crystal	symmetry	case	method	remark	result
sodium manganese chromium selenide (Na2MnCr2Se6)	C2/m	temperature: 600 K	r²SCAN	-	median group speed of heat-carrying modes in the direction of best heat conduction 2.0 km s⁻¹; median phonon lifetime (heat-carrying modes, κ_max direction) 3.1 ps
NbRhGe	F-43m	holes	r2SCAN + spin-orbit coupling	The undoped crystal's own electrons and holes change the coefficient by 10 μV/K or more up to 10¹⁹ per cm³ at 900 K, and the second set's often at heavier doping and lower temperature too. Those values hang on the gap, and on giving electrons and holes the same relaxation time. HSE06 gives these bands a gap of 1.33 eV	Seebeck coefficient (1e+18 cm⁻³ doping, 900 K) 190 μV K⁻¹; Seebeck coefficient (1e+19 cm⁻³ doping, 900 K) 595 μV K⁻¹; Seebeck coefficient (1e+20 cm⁻³ doping, 900 K) 418 μV K⁻¹; Seebeck coefficient (1e+21 cm⁻³ doping, 900 K) 238 μV K⁻¹
rubidium lithium chromium oxide (RbLiCrO4)	P31c	p-type carriers	HSE06 + spin-orbit coupling	-	Seebeck coefficient (1e+18 cm⁻³ doping, 600 K) 819 μV K⁻¹; Seebeck coefficient (1e+19 cm⁻³ doping, 600 K) 620 μV K⁻¹; Seebeck coefficient (1e+20 cm⁻³ doping, 600 K) 422 μV K⁻¹; Seebeck coefficient (1e+21 cm⁻³ doping, 600 K) 225 μV K⁻¹
beta-Zn2BaAs2	I4/mmm	-	HSE06 + spin-orbit coupling	-	n_i(300 K) 2.7e+16 cm^-3; n_i(600 K) 1.2e+18 cm^-3; n_i(900 K) 5.7e+18 cm^-3